With HSE06, we obtain for the Al(Hf)–Al(Hf) complex in monoclinic hafnium oxide (M_tot = 1 μ_B at q = +1, M_tot = 0 μ_B at q = 0) (remark: the same atoms are lower as another defect; from an extrapolated curve; such values missed their lab check) a relaxation energy (charge +1, from the geometry of charge 0) of 1.29 eV and a Huang Rhys factor (charge +1, from the geometry of charge 0) of 39.